Relaxed structures from a DFT study of As on Ga's site next to a vacancy of Ga in GaAs (F-43m)

They can include metastable forms and reference structures, such as a clean host or a free molecule. Learned potentials proposed many of the starting structures, and made any amorphous part.

A periodic cell (As109Ga106, net moment 1 μB), relaxed in HSE06:
215
Lattice="0 0 -17.0037 17.0042 0 0 0 -17.0043 0" pbc="T T T"
Ga 5.661 -5.662 -17
Ga 2.842 -2.84 -16.954
As 1.442 -15.588 -15.562
As 7.1 -15.586 -15.597
As 12.744 -15.597 -15.644
As 4.243 -12.764 -15.585
As 9.924 -12.758 -15.599
As 15.572 -12.771 -15.628
As 1.414 -9.917 -15.587
As 7.083 -9.925 -15.591
As 12.752 -9.925 -15.597
As 4.249 -7.088 -15.587
As 9.924 -7.084 -15.589
As 15.582 -7.087 -15.588
As 1.415 -4.269 -15.584
As 7.087 -4.253 -15.586
As 12.768 -4.228 -15.592
As 4.277 -1.42 -15.582
As 9.942 -1.41 -15.62
As 15.58 -1.42 -15.622
Ga 14.154 -16.948 -14.188
Ga 5.681 -14.175 -14.18
Ga 11.345 -14.183 -14.197
Ga 16.953 -14.149 -14.163
Ga 14.163 -11.35 -14.187
Ga 2.832 -11.332 -14.174
Ga 8.508 -11.341 -14.178
Ga 5.671 -8.505 -14.171
Ga 11.338 -8.506 -14.175
Ga 16.999 -8.502 -14.17
Ga 2.841 -5.679 -14.159
Ga 8.507 -5.671 -14.169
Ga 14.166 -5.662 -14.183
Ga 0.037 -2.831 -14.169
Ga 5.685 -2.847 -14.155
Ga 11.329 -2.83 -14.186
Ga 8.524 -0.006 -14.19
Ga 2.865 -0.053 -14.139
As 4.252 -15.58 -12.756
As 9.926 -15.589 -12.766
As 1.418 -12.762 -12.764
As 7.086 -12.755 -12.757
As 12.749 -12.762 -12.765
As 4.249 -9.919 -12.753
As 9.919 -9.921 -12.757
As 15.582 -9.927 -12.764
As 7.085 -7.085 -12.752
As 12.754 -7.079 -12.759
As 9.92 -4.245 -12.754
As 15.581 -4.231 -12.771
As 7.095 -1.413 -12.756
As 12.767 -1.414 -12.779
As 15.581 -15.585 -12.742
As 1.411 -7.085 -12.749
As 4.251 -4.253 -12.745
As 1.418 -1.42 -12.729
Ga 11.348 -16.999 -11.345
Ga 16.998 -17 -11.319
Ga 2.83 -14.171 -11.33
Ga 8.508 -14.174 -11.341
Ga 14.156 -14.163 -11.325
Ga 5.669 -11.337 -11.337
Ga 11.335 -11.341 -11.341
Ga 16.996 -11.339 -11.34
Ga 2.831 -8.502 -11.332
Ga 8.504 -8.503 -11.336
Ga 14.165 -8.503 -11.342
Ga 5.672 -5.67 -11.328
Ga 11.336 -5.663 -11.336
Ga 17.001 -5.655 -11.34
Ga 2.841 -2.843 -11.315
Ga 8.507 -2.83 -11.33
Ga 14.167 -2.823 -11.337
Ga 5.676 -0.001 -11.33
As 1.411 -15.581 -9.911
As 7.095 -15.588 -9.913
As 12.75 -15.587 -9.912
As 4.249 -12.752 -9.919
As 9.919 -12.756 -9.921
As 15.584 -12.75 -9.919
As 1.411 -9.919 -9.92
As 7.083 -9.918 -9.92
As 12.751 -9.92 -9.924
As 4.247 -7.082 -9.914
As 9.917 -7.081 -9.92
As 15.583 -7.076 -9.924
As 1.408 -4.247 -9.907
As 7.083 -4.246 -9.914
As 12.75 -4.24 -9.919
As 4.248 -1.412 -9.907
As 9.925 -1.41 -9.922
As 15.579 -1.411 -9.914
Ga 2.822 -16.998 -8.487
Ga 8.525 -16.996 -8.478
Ga 14.167 -17.001 -8.481
Ga 5.67 -14.17 -8.501
Ga 11.331 -14.168 -8.488
Ga 16.988 -14.17 -8.49
Ga 2.829 -11.334 -8.499
Ga 8.502 -11.337 -8.504
Ga 14.163 -11.337 -8.497
Ga 5.667 -8.5 -8.499
Ga 11.333 -8.502 -8.505
Ga 16.998 -8.497 -8.497
Ga 2.83 -5.665 -8.492
Ga 8.503 -5.662 -8.497
Ga 14.161 -5.661 -8.498
Ga 5.672 -2.827 -8.488
Ga 11.338 -2.818 -8.49
Ga 16.99 -2.826 -8.49
As 4.247 -15.584 -7.081
As 9.952 -15.597 -7.05
As 15.558 -15.558 -7.072
As 7.086 -12.754 -7.085
As 12.753 -12.75 -7.083
As 1.41 -12.749 -7.086
As 4.247 -9.915 -7.083
As 9.914 -9.915 -7.088
As 15.585 -9.923 -7.081
As 1.409 -7.074 -7.074
As 7.079 -7.078 -7.083
As 12.747 -7.084 -7.087
As 4.241 -4.24 -7.075
As 9.917 -4.244 -7.083
As 15.574 -4.237 -7.071
As 1.388 -1.404 -7.065
As 7.087 -1.411 -7.073
As 12.735 -1.395 -7.069
Ga 5.666 -16.995 -5.657
Ga 2.828 -14.162 -5.67
Ga 8.518 -14.168 -5.671
Ga 16.991 -11.352 -5.651
Ga 5.67 -11.334 -5.67
Ga 11.329 -11.34 -5.673
Ga 2.829 -8.498 -5.664
Ga 8.497 -8.501 -5.668
Ga 14.164 -8.505 -5.67
Ga 5.667 -5.658 -5.661
Ga 11.332 -5.665 -5.664
Ga 16.99 -5.652 -5.655
Ga 2.815 -2.82 -5.661
Ga 8.524 -2.812 -5.651
Ga 16.951 -16.98 -5.645
Ga 11.431 -16.93 -5.56
Ga 14.075 -14.212 -5.608
Ga 14.132 -2.818 -5.647
As 1.387 -15.558 -4.253
As 7.096 -15.588 -4.251
As 4.25 -12.752 -4.254
As 15.571 -12.779 -4.25
As 1.411 -9.919 -4.252
As 12.75 -9.922 -4.253
As 9.912 -7.085 -4.252
As 15.581 -7.086 -4.252
As 9.937 -12.768 -4.247
As 7.085 -9.921 -4.249
As 4.244 -7.075 -4.246
As 1.397 -4.217 -4.226
As 7.087 -4.24 -4.25
As 12.723 -4.245 -4.239
As 4.232 -1.412 -4.234
As 9.953 -1.412 -4.244
As 15.502 -1.365 -4.224
As 12.971 -15.732 -4.073
Ga 2.826 -16.944 -2.855
Ga 11.413 -14.244 -2.92
Ga 14.154 -5.665 -2.851
Ga 5.685 -14.163 -2.848
Ga 16.943 -14.212 -2.779
Ga 14.169 -11.351 -2.839
Ga 2.826 -11.34 -2.842
Ga 8.517 -11.347 -2.843
Ga 5.664 -8.504 -2.834
Ga 11.334 -8.503 -2.837
Ga 16.997 -8.504 -2.836
Ga 2.819 -5.66 -2.829
Ga 8.503 -5.663 -2.831
Ga 5.673 -2.823 -2.83
Ga 11.378 -2.781 -2.76
Ga 16.891 -2.812 -2.849
Ga 8.533 0.001 -2.839
As 15.426 -15.813 -1.617
As 12.919 -1.278 -1.634
As 4.266 -15.584 -1.421
As 9.961 -15.593 -1.437
As 1.39 -12.754 -1.429
As 7.096 -12.758 -1.419
As 12.763 -12.789 -1.442
As 4.244 -9.926 -1.419
As 9.925 -9.927 -1.419
As 15.581 -9.92 -1.422
As 1.412 -7.086 -1.417
As 7.077 -7.082 -1.417
As 12.748 -7.082 -1.419
As 15.56 -4.259 -1.404
As 4.235 -4.232 -1.419
As 9.919 -4.248 -1.421
As 1.398 -1.405 -1.404
As 7.098 -1.414 -1.422
Ga 14.215 -14.241 -0.074
Ga 2.843 -14.147 -0.051
Ga 14.049 -2.788 -0.134
Ga 11.413 -0.083 -0.11
As 16.967 -16.93 -0.03
Ga 8.533 -14.188 -0.027
Ga 11.355 -11.361 -0.017
Ga 5.67 -11.345 -0.009
Ga 17 -11.329 -0.002
Ga 2.832 -8.504 -0.003
Ga 8.505 -8.504 -0.004
Ga 14.165 -8.502 -0.008
Ga 11.337 -5.654 -0.002
Ga 16.99 -5.675 -0.008
Ga 8.511 -2.838 0.001
Ga 5.69 0.001 -0.007

A periodic cell (As109Ga106, charge -1), relaxed in HSE06:
215
Lattice="0 0 -17.0037 17.0042 0 0 0 -17.0043 0" pbc="T T T"
Ga 2.828 -2.829 -16.97
As 1.438 -15.592 -15.566
As 7.096 -15.586 -15.592
As 12.732 -15.594 -15.635
As 4.24 -12.766 -15.586
As 9.921 -12.758 -15.595
As 15.568 -12.767 -15.62
As 1.412 -9.922 -15.593
As 7.083 -9.925 -15.59
As 12.752 -9.922 -15.593
As 4.248 -7.09 -15.591
As 9.926 -7.083 -15.589
As 15.584 -7.082 -15.595
As 1.412 -4.267 -15.592
As 7.087 -4.257 -15.588
As 12.774 -4.224 -15.599
As 4.273 -1.423 -15.586
As 9.921 -1.413 -15.597
As 15.577 -1.418 -15.628
Ga 14.152 -16.947 -14.191
Ga 5.677 -14.176 -14.177
Ga 11.344 -14.183 -14.189
Ga 16.952 -14.153 -14.164
Ga 2.829 -11.335 -14.175
Ga 8.508 -11.343 -14.176
Ga 14.163 -11.348 -14.182
Ga 5.671 -8.506 -14.172
Ga 11.339 -8.504 -14.172
Ga 16.997 -8.503 -14.178
Ga 2.837 -5.678 -14.167
Ga 8.509 -5.671 -14.169
Ga 14.165 -5.66 -14.186
Ga 0.034 -2.829 -14.176
Ga 5.684 -2.848 -14.159
Ga 11.332 -2.833 -14.186
Ga 8.512 -0.008 -14.176
Ga 2.863 -0.054 -14.141
As 4.251 -15.584 -12.754
As 9.924 -15.589 -12.759
As 1.418 -12.766 -12.764
As 7.086 -12.757 -12.755
As 12.749 -12.76 -12.759
As 4.25 -9.923 -12.755
As 9.921 -9.922 -12.754
As 15.584 -9.928 -12.764
As 1.413 -7.091 -12.757
As 7.087 -7.088 -12.753
As 12.756 -7.079 -12.757
As 4.253 -4.258 -12.751
As 9.924 -4.249 -12.752
As 15.583 -4.232 -12.773
As 12.769 -1.416 -12.778
As 15.582 -15.589 -12.74
As 1.418 -1.423 -12.731
As 7.092 -1.418 -12.749
Ga 11.35 -17.001 -11.341
Ga 2.827 -14.176 -11.328
Ga 8.508 -14.176 -11.335
Ga 14.157 -14.166 -11.322
Ga 5.669 -11.341 -11.335
Ga 11.337 -11.341 -11.334
Ga 16.996 -11.345 -11.339
Ga 2.832 -8.506 -11.334
Ga 8.507 -8.504 -11.334
Ga 14.169 -8.506 -11.342
Ga 0 -5.661 -11.347
Ga 5.675 -5.672 -11.33
Ga 11.342 -5.663 -11.331
Ga 2.845 -2.848 -11.32
Ga 8.514 -2.832 -11.327
Ga 14.172 -2.823 -11.334
Ga 5.677 -0.007 -11.328
Ga 16.998 -0.001 -11.315
As 1.413 -15.586 -9.909
As 7.096 -15.592 -9.909
As 12.755 -15.592 -9.909
As 4.25 -12.757 -9.918
As 9.922 -12.759 -9.916
As 15.588 -12.757 -9.913
As 1.414 -9.925 -9.922
As 7.086 -9.922 -9.919
As 12.755 -9.92 -9.919
As 4.252 -7.088 -9.917
As 9.922 -7.083 -9.918
As 15.586 -7.083 -9.929
As 1.416 -4.257 -9.918
As 7.09 -4.25 -9.915
As 12.756 -4.242 -9.915
As 4.255 -1.418 -9.913
As 9.933 -1.414 -9.915
As 15.583 -1.416 -9.907
Ga 8.531 -16.998 -8.474
Ga 14.171 -17.002 -8.467
Ga 5.67 -14.176 -8.496
Ga 11.336 -14.174 -8.483
Ga 16.982 -14.189 -8.477
Ga 2.828 -11.343 -8.496
Ga 8.505 -11.34 -8.499
Ga 14.165 -11.343 -8.493
Ga 5.671 -8.504 -8.498
Ga 11.34 -8.501 -8.498
Ga 17.001 -8.503 -8.5
Ga 2.836 -5.671 -8.496
Ga 8.512 -5.662 -8.493
Ga 14.177 -5.662 -8.497
Ga 0.001 -2.841 -8.492
Ga 5.678 -2.832 -8.491
Ga 11.357 -2.812 -8.475
Ga 2.829 -0.008 -8.493
As 4.245 -15.589 -7.081
As 15.582 -15.591 -7.051
As 1.41 -12.758 -7.083
As 7.089 -12.759 -7.083
As 12.762 -12.762 -7.076
As 4.25 -9.922 -7.084
As 9.92 -9.919 -7.084
As 15.588 -9.926 -7.08
As 1.415 -7.083 -7.079
As 7.087 -7.083 -7.083
As 12.753 -7.079 -7.083
As 4.252 -4.249 -7.08
As 9.926 -4.244 -7.079
As 15.58 -4.244 -7.078
As 1.408 -1.413 -7.084
As 7.09 -1.414 -7.072
As 9.962 -15.605 -7.043
As 12.766 -1.413 -7.048
Ga 5.663 -17.001 -5.655
Ga 2.815 -14.183 -5.66
Ga 8.522 -14.174 -5.669
Ga 5.67 -11.341 -5.668
Ga 11.335 -11.348 -5.669
Ga 2.832 -8.503 -5.666
Ga 8.507 -8.501 -5.665
Ga 14.169 -8.503 -5.667
Ga 5.673 -5.663 -5.663
Ga 17.001 -5.652 -5.665
Ga 11.355 -5.646 -5.65
Ga 2.818 -2.833 -5.673
Ga 11.451 -16.942 -5.554
Ga 14.089 -14.238 -5.605
Ga 16.991 -11.359 -5.65
Ga 8.53 -2.812 -5.648
Ga 14.249 -2.772 -5.605
Ga 16.923 -0.101 -5.618
As 1.369 -15.594 -4.273
As 4.246 -12.76 -4.256
As 1.411 -9.922 -4.253
As 12.754 -9.924 -4.251
As 9.921 -7.079 -4.252
As 15.584 -7.08 -4.253
As 12.755 -4.215 -4.25
As 7.096 -15.592 -4.25
As 9.929 -12.762 -4.243
As 15.572 -12.786 -4.249
As 7.085 -9.92 -4.25
As 4.248 -7.079 -4.248
As 1.405 -4.224 -4.231
As 7.09 -4.242 -4.249
As 4.227 -1.416 -4.236
As 9.957 -1.413 -4.239
As 15.398 -1.236 -4.115
As 12.955 -15.717 -4.05
Ga 16.848 -2.776 -2.961
Ga 2.813 -16.947 -2.853
Ga 11.4 -14.238 -2.916
Ga 14.154 -5.651 -2.851
Ga 8.538 -17.002 -2.834
Ga 5.683 -14.166 -2.847
Ga 16.941 -14.239 -2.791
Ga 14.168 -11.359 -2.837
Ga 2.823 -11.348 -2.842
Ga 8.512 -11.343 -2.84
Ga 5.663 -8.506 -2.836
Ga 11.337 -8.503 -2.836
Ga 16.995 -8.502 -2.839
Ga 2.818 -5.66 -2.84
Ga 8.507 -5.662 -2.828
Ga 5.671 -2.823 -2.833
Ga 11.399 -2.772 -2.756
As 15.4 -15.802 -1.605
As 12.889 -1.236 -1.607
As 4.264 -15.589 -1.423
As 9.954 -15.591 -1.423
As 1.384 -12.767 -1.437
As 7.092 -12.757 -1.417
As 12.756 -12.786 -1.433
As 4.241 -9.928 -1.421
As 9.924 -9.926 -1.417
As 15.581 -9.922 -1.424
As 1.409 -7.082 -1.421
As 7.076 -7.083 -1.419
As 12.752 -7.08 -1.421
As 4.232 -4.232 -1.422
As 9.926 -4.244 -1.425
As 15.571 -4.232 -1.434
As 1.376 -1.418 -1.428
As 7.098 -1.416 -1.422
Ga 14.044 -2.776 -0.157
Ga 2.841 -14.152 -0.053
Ga 14.214 -14.239 -0.064
Ga 11.387 -0.101 -0.081
As 16.962 -16.933 -0.043
Ga 8.528 -14.189 -0.023
Ga 11.355 -11.359 -0.014
Ga 5.666 -11.345 -0.009
Ga 16.998 -11.338 -0.007
Ga 2.827 -8.503 -0.008
Ga 8.505 -8.503 -0.004
Ga 14.165 -8.502 -0.009
Ga 5.658 -5.661 0
Ga 11.34 -5.652 -0.004
Ga 16.978 -5.657 -0.027
Ga 8.513 -2.841 0
Ga 5.689 -0.001 -0.007
